Within rev-vdW-DF2, SiH2CH3 adsorbed on Si-terminated CoSi2(111) precovered with 3.4 (EtCp) per nm² (1.49 nm² cell) (remark: the layer has a lower arrangement that the search missed) is found to have a net Bader charge on the adsorbate of -0.19 e, a work function change on adsorption of 0.02 eV and a highest harmonic wavenumber of the adsorbate of 3045 cm-1.